Q: What does LAK on r²SCAN geometries give for an In atom (neighbours O at 2.08, 2.10, 2.11, 2.13 and 2.32 Å; nearest metal Ga at 3.14 Å; 3.81 Å from the defect) at an O vacancy (charge +1; the missing O was bonded to 1 In, 1 Ga and 2 Zn; nearest metals Ga at 1.6 Å, In at 2.1 Å, Zn at 2.5 Å, Zn at 2.5 Å and Zn at 3.7 Å) in amorphous InGaZnO4 generated with a cooling rate of 3 K/ps (remark: a learned potential made the glass; this form is never the stable one in HSE06)?
A: The s-channel spin population in the atom's projector augmented-wave sphere is 0.003 electrons, the p-projected spin density integrated over the atomic PAW sphere is 0.000 electrons and the n_d↑ − n_d↓ in the atom's PAW sphere is 0.000 electrons.